{"formula": "the product complex of the gas-phase ligand exchange RuF5 + Al(C2H5)3 → Ru(C2H5)F4 + Al(C2H5)2F", "case": "quartet", "xc": "ωB97X-V", "r(F-Al) for the shorter additional inter-reactant bond [Å]": 1.81, "Mayer BO (F-Al, shorter additional reactant–reactant bond)": 0.60, "F–Al bond length for the longer additional bond between the two reactants [Å]": 1.85, "F-Al Mayer bond index for the longer of the additional bonds between the reactant fragments": 0.55, "sum of Hirshfeld charges on the atoms of the first reactant [e]": -0.52, "net spin population (α − β) on the first reactant moiety": 2.06}